(010)-oriented CoCuGeSi surface in Pmn2₁, 16.9 Å slab; LDA; density of states within about 0.2 eV of the Fermi level: 0.484 states/eV per atom
bcc Fe in Im3̄m; PBEsol; density of states within about 0.2 eV of the Fermi level: 0.950 states/eV per atom; mean Fermi velocity: 4.166 10⁵ m/s; spin polarisation near the Fermi level: 44.73 %; largest spin moment on one atom: 2.086 μB [experiment: ordered moment = 2.2 μB (for Fe, polarized neutron diffraction)]
TaWMo in Amm2; r²SCAN; density of states within about 0.2 eV of the Fermi level: 0.443 states/eV per atom
Fe₂O₃ in R3̄c; PBE; density of states within about 0.2 eV of the Fermi level: 0.758 states/eV per atom; spin polarisation near the Fermi level: -99.72 %; largest spin moment on one atom: 0.898 μB [experiment: Fe2O3 (hematite, R-3c): ordered moment = 4.9 μB (for Fe, bulk)]